Simulation summary

clean Ta(110) surface, surface Ta atom (bonded to 10 Ta, and to 2 C and Mo of the adsorbate; level with the adsorbate-free surface's top heavy atom; one of 2 alike) beside intact adsorbed Mo(CO)6, surface coverage 0.81 nm⁻²; r2SCAN on r2SCAN+rVV10 geometries; net Bader charge of the tantalum atom in the ground state: 0.76 e; Bader charge on core-ionised Ta, counting the hole's positive charge: -0.01 e
clean Cu(111) surface, Ta atom (in C8H24N4Ta; bonded to 4 N, and to Cu of the surface) of the adsorbed product of the step Ta(NMe2)5 → Ta(NMe2)4* + NMe2*, surface coverage 1.14 nm⁻²; r2SCAN on r2SCAN+rVV10 geometries (remark: the product may have lower forms); net Bader charge of the tantalum atom in the ground state: 2.38 e; Bader charge on core-ionised Ta, counting the hole's positive charge: 1.94 e; Bader electrons gained by the adsorbate upon core-hole creation (overestimates the charge transfer): 1.02
bare cubic TaN(100), distorted, surface Ta atom (bonded to 5 N, and to Cl and Ti of the adsorbate; 0.5 Å below the adsorbate-free surface's top heavy atom; one of 2 alike) beside intact adsorbed TiCl4, coverage 0.65 per nm²; r2SCAN on r2SCAN+rVV10 geometries (remark: the thin slab distorts; the surface is metastable, as it has a lower form); net Bader charge of the tantalum atom in the ground state: 1.80 e; Bader charge on core-ionised Ta, counting the hole's positive charge: 1.33 e
an extra Ta atom in amorphous Ir45Ta55, relaxed from the largest voids, mean over sites; r²SCAN (remark: a learned potential made the glass); net atomic charge of Ta from Bader analysis, saddle point of the easiest hop: 0.83 e; atoms-in-molecules (AIM) volume of Ta at the saddle of the easiest diffusion jump: 15.1 Å^3; local moment on the Ta atom at the top of the lowest migration barrier: 0 μ_B; nearest-neighbour distance of Ta at the saddle point of the lowest-barrier hop: 2.52 Å
Pd2Si (palladium silicide) in P-62m, #189, tantalum substitutional on palladium, energetically preferred site among the inequivalent ones; r²SCAN; partial charge on tantalum from Bader analysis: 1.36 e; Ta magnetic moment: 0 μ_B; relaxation volume ΔV_rel: 3.8 Å^3; nearest Ta–Si separation: 2.71 Å; nearest Ta–Pd separation: 2.79 Å